Computed values

## extra lithium atom in compacted amorphous SiO$_2$, q = +1, E$_F$ = E$_g$/2 above the VBM, average of the lowest-energy sites of all cells
HSE06 on r2SCAN geometries results
remark: not checked against measurements; the glass is a bond-switching model
solution energy with a gas-phase Li atom as reference: -3.70 eV